1. reaction Rh(acac)(cod)* → Rh(cod)* + acac* on Rh(111) precovered with 4.5 C2H5 per nm², 1.57 nm² cell, acac: acetylacetonate, cod: 1,5-cyclooctadiene: rev-vdW-DF2 (remark: this method missed its lab check on clean surfaces' barriers; the barrier may be too high, as the path starts above the reactants' lowest state) E_a from the adsorbed reactant 1.41 eV, apparent activation energy relative to the gas-phase reactant 0.63 eV
2. amorphous InGaZnO4 quenched at 3 K/ps, H atom (neighbours Zn at 1.57 Å (which has 3 O), Zn at 1.80 Å (3 O); nearest O at 2.19 and 2.84 Å) at an O vacancy holding one H (charge 0; as H on metal; the missing O was bonded to 2 In and 1 Zn; nearest metals In at 1.9 Å, In at 2.1 Å, Zn at 2.1 Å, Ga at 3.3 Å and Zn at 3.4 Å): HSE06 on r2SCAN geometries (remark: not checked against measurements; a learned potential made the glass; it may ionize in a larger cell; this form is never the stable one in HSE06) ¹H isotropic hyperfine coupling constant 69.3 MHz, ¹H hyperfine interaction along the principal axis of weakest coupling 64.6 MHz, ¹H A-tensor principal value (middle by absolute value) 65.2 MHz, principal value of A(¹H) with the largest magnitude 78.3 MHz
3. β-Si3N4(0001) with 6.0 Cl and 6.0 NH per nm², etch step (*N)SiCl3 + HCl(g) + H2O(g) → *NH + H2O(g) + SiCl4(g) (HCl breaking the last Si-N back bond, with H2O as the proton's relay; once the site has reacted with 2 HCl), 1.50 nm² cell: transition-state theory on HSE06-D3(BJ)//r2SCAN+rVV10 with a ωB97M-V cluster correction (remark: r2SCAN+rVV10 missed its lab check on barriers; includes the strain of a crowded layer) log10 of the rate constant in s⁻¹ for reaction from the adsorbed state at 25 °C -16.9, log10 of the rate constant in s⁻¹ for reaction from the adsorbed state at 250 °C -5.1, log10 of the rate constant in s⁻¹ for reaction from the adsorbed state at 600 °C 1.1
4. amorphous In-Ga oxide (In:Ga = 2:1), O atom (bonded to 3 In and 1 Ga; 2.65 Å from the defect) at an O vacancy holding one H (charge +1; as H on metal; the missing O was bonded to 3 In and 1 Ga; nearest metals In at 2.2 Å, In at 2.2 Å, In at 2.2 Å, Ga at 2.3 Å and Ga at 4.0 Å): DFT-r2SCAN (remark: not checked against measurements; a learned potential made the glass; without the cell's charged background, about 0.2 eV higher per unit of positive charge; with the core hole its sign may differ) initial-state O 1s core-level binding energy shift relative to the O average in the defect-free film 0.47 eV, change in the atom's initial-state O 1s binding energy on introducing the defect 0.20 eV
5. gaseous ZnMeI, name: iodo(methyl)zinc: binary-encounter-Bethe (BEB) theory on G0W0 levels//ωB97X-D3(BJ) (remark: not checked against measurements) k_iz (Maxwellian, T_e = 2 eV) 5.2e-16 m³/s, k_iz (Maxwellian, T_e = 3 eV) 3.8e-15 m³/s, k_iz (Maxwellian, T_e = 5 eV) 2.1e-14 m³/s, k_iz (Maxwellian, T_e = 10 eV) 9.6e-14 m³/s
6. non-crystalline In-Zn oxide of metal composition In:Zn = 1:2, Zn atom (with a share of the trapped electrons; neighbours O at 1.96, 2.02 and 2.06 Å; nearest metal Zn at 2.46 Å; 1.78 Å from the defect) at an O vacancy holding one H (charge -1; as H on metal; the missing O was bonded to 5 Zn; nearest metals Zn at 1.8 Å, Zn at 1.9 Å, Zn at 2.1 Å, Zn at 2.2 Å and Zn at 2.3 Å): DFT-r2SCAN (remark: such values missed their lab check; a learned potential made the glass; it may ionize in a larger cell; metals trap two of the electrons, and in HSE06 such forms are almost never as stable as charge +1) QCC C_Q for Zn-67 -15.4 MHz, EFG tensor asymmetry 0.33
7. H-terminated Si0.5Ge0.5(100)-(2×1) (one H per dimer atom), surface Si atom (bonded to 2 Si and Ge, and to In of the adsorbate; level with the adsorbate-free surface's top heavy atom) beside the adsorbed product of the step Si-H* + InMe3 → Si-InMe2* + CH4, surface concentration Γ = 0.82 nm⁻²: PBEsol ΔSCF on r2SCAN+rVV10 geometries (remark: its lab check passed, but had no case like this; one random arrangement of the alloy; the product may have lower forms) Si 2p3/2 binding energy (referenced to the vacuum level of the adsorbate-free surface, calibrated to one measured line) 103.90 eV, XPS chemical shift of Si 2p3/2 from the substrate component -0.19 eV
8. HfF4(100) with one added HfF4 unit, reaction HfI* + F* + SiI4(g) → HfI2* + SiFI3(g) at the added Hf atom (originally bonded to 6 F), 1.52 nm² cell: RPBE//r2SCAN+rVV10 (remark: not checked against measurements) energy of reaction for ligand uptake 0.06 eV